Calculations on the Ca_Al-Mg_Al associate in 2H-aluminium nitride (charge -1, spin 1/2, about Cs symmetry, nucleus: Al with 4 N at 1.86 to 1.89 Å, 1.86 Å from the atom with the most spin, mean of 2 alike) with DD-PBE0 on HSE06 geometries yield a quadrupole coupling eQVzz/h of ²⁷Al of -4.12 MHz and a net spin on the atom (in its Voronoi cell) of -0.002 electrons.